Simulation summary

| compound | symmetry | case | functional | remark | result |
|---|---|---|---|---|---|
| TiSiC2 | P3m1, #156 | - | GLLB-SC | - | hole effective mass mh* harmonically averaged over directions 2.566 mₑ |
| SrC2N2S2 | C2/c, #15 | -3% biaxial strain in the (001) plane, other dimensions held | DFT (r2SCAN) | - | hole effective mass mh* harmonically averaged over directions 1.639 mₑ; energy difference ΔE with respect to the unstrained lattice 9.646 meV per atom; average in-plane stress (tensile positive) -2.668 GPa |
| Li2TaNbO6 | R-3, #148 | at 9 GPa | DFT (PBEsol) | doubtful | hole effective mass mh* harmonically averaged over directions 1.553 mₑ |
| ZrGe3O8 | C222, #21 | -0.5% biaxial strain in the (001) plane | DFT (PBE) | - | hole effective mass mh* harmonically averaged over directions 2.688 mₑ; energy difference ΔE with respect to the unstrained lattice 0.495 meV per atom; average in-plane stress (tensile positive) -1.118 GPa |
| Sn2Ge3SiN8 | Cm, #8 | +1.2% uniaxial strain along [001] | PW91 | - | hole effective mass mh* harmonically averaged over directions 0.851 mₑ |
| Na2MgSiO4 | C2221, #20 | - | DFT (r2SCAN) | - | hole effective mass mh* harmonically averaged over directions 3.208 mₑ |
| cubic CsGeI3 | Pm-3m, #221 | - | DFT (LDA) | - | hole effective mass mh* harmonically averaged over directions 0.054 mₑ |
| Ga3ScO6 | Cm | -3.6% biaxial strain in the (001) plane | DFT (PBE) | - | hole effective mass mh* harmonically averaged over directions 3.201 mₑ; energy difference ΔE with respect to the unstrained lattice 26.63 meV per atom; average in-plane stress (tensile positive) -10.07 GPa |
| Ba3AsPO8 | R3m, #160 | +4.5% uniaxial strain along [0001], other dimensions held | GLLB-SC | doubtful | hole effective mass mh* harmonically averaged over directions 3.086 mₑ |
| beta-Si3N4 | P63/m, #176 | - | DFT (PBE) | - | hole effective mass mh* harmonically averaged over directions 1.042 mₑ |
| CdMnSe2 | Cm, #8 | +2.25% uniaxial strain along [001], other dimensions held | DFT (LDA) | doubtful | hole effective mass mh* harmonically averaged over directions 0.359 mₑ |
| LiGaSiO4 | C2/m | at 12 GPa | DFT (PBEsol) | doubtful | hole effective mass mh* harmonically averaged over directions 1.512 mₑ |
| Cs2CuScCl6 | P-3m1, #164 | -1% biaxial strain in the (11-20) plane | DFT (PBEsol) | doubtful | hole effective mass mh* harmonically averaged over directions 5.399 mₑ |
| Tl2TeO3 | C2/m, #12 | - | DFT (PBEsol) | - | hole effective mass mh* harmonically averaged over directions 0.993 mₑ |
| hexagonal BN | - | +0.75% uniaxial strain along [0001] | non-SCC DFTB+LJ (tight binding) | doubtful | hole effective mass mh* harmonically averaged over directions 0.953 mₑ |
| Sr2HfSnO6 | Fm-3m, #225 | - | DFT (PBE) | doubtful | hole effective mass mh* harmonically averaged over directions 1.234 mₑ |
| InB7N8 | Amm2, #38 | - | PBE+D3(BJ) | doubtful | hole effective mass mh* harmonically averaged over directions 1.054 mₑ |
| Ba3GeO4 | Pm-3m, #221 | - | DFT (PBEsol) | - | hole effective mass mh* harmonically averaged over directions 0.849 mₑ; isotropic shear modulus μ (Hill approximation) 40.65 GPa; VRH Young's modulus 105.0 GPa; elastic constant C11 155.5 GPa; elastic constant C12 48.37 GPa |
| W2Mo2S3Se5 | P3m1, #156 | -2% biaxial strain in the (0001) plane | GLLB-SC | - | hole effective mass mh* harmonically averaged over directions 1.251 mₑ |
| InGa2AlSb4 | R3m, #160 | - | DFT (r2SCAN) | doubtful: the gap is so narrow that the bands may be inverted | hole effective mass mh* harmonically averaged over directions 0.066 mₑ |
| CaMg2As2 | P-3m1, #164 | - | DFT (PBE) | - | hole effective mass mh* harmonically averaged over directions 0.242 mₑ; isotropic shear modulus μ (Hill approximation) 35.88 GPa; VRH Young's modulus 86.94 GPa; elastic constant C11 101.9 GPa; elastic constant C12 33.07 GPa |
| CdZnCl2Br2 | Cm, #8 | +1% biaxial strain in the (100) plane | r²SCAN+D3(BJ) | doubtful | hole effective mass mh* harmonically averaged over directions 1.145 mₑ |
| Na2TaNbO6 | Amm2, #38 | - | DFT (PBEsol) | doubtful | hole effective mass mh* harmonically averaged over directions 4.514 mₑ |
| trigonal LiNbO3 | - | -2% uniaxial strain along [1-100] | DFT (r2SCAN) | - | hole effective mass mh* harmonically averaged over directions 1.892 mₑ; energy difference ΔE with respect to the unstrained lattice 2.432 meV per atom; uniaxial tensile stress (negative in compression) -3.725 GPa |